Simulation summary

Within PBE, a sheet of In3GaTe4 is found to have an a-axis lattice constant of 4.303 Å, a b of 7.457 Å, an average distance from each atom to its closest neighbor of 2.760 Å, a thickness d from the bottommost to the topmost atom of 5.564 Å, a shortest In–neighbor distance in the first coordination shell of 2.661 Å and a longest In–X distance (X = first-shell neighbor) of 2.894 Å.
Within PBEsol, O5 Ta1 V1 (I4mm, tetragonal) (at 6 GPa) is found to have an a-axis lattice constant of 5.068 Å, a lattice parameter c of 8.891 Å, a density ρ of 4.536 g/cm^3, an average distance from each atom to its closest neighbor of 1.775 Å, a shortest Ta–neighbor distance in the first coordination shell of 1.850 Å and a longest Ta–X distance (X = first-shell neighbor) of 1.907 Å.
Measurements on unstrained InSb (cubic, F-43m) find a = 6.48 Å. Measurements on unstrained InSb (zincblende, F-43m) find a density of 5780 kg/m³, or 5.78 g/cm³ (298 K). indium antimonide (under uniaxial strain of +1.6% in the [111] direction) was studied in PBEsol, where its a-axis lattice constant equals 6.542 Å, its density ρ equals 5.615 g/cm^3, its average distance from each atom to its closest neighbor equals 2.829 Å, its shortest In–neighbor distance in the first coordination shell equals 2.829 Å, its longest In–X distance (X = first-shell neighbor) equals 2.845 Å and its mean strain normal to the load axis equals -0.373 %.
Within PBEsol, Mn6 N2 Pt1 Ru1 (P4/mmm, tetragonal) (-0.75% (001) biaxial strain) (remark: doubtful) is found to have an a-axis lattice constant of 3.754 Å, a lattice parameter c of 7.691 Å, a density ρ of 10.02 g/cm^3, an average distance from each atom to its closest neighbor of 2.038 Å, a shortest Mn–neighbor distance in the first coordination shell of 1.884 Å and a longest Mn–X distance (X = first-shell neighbor) of 1.926 Å.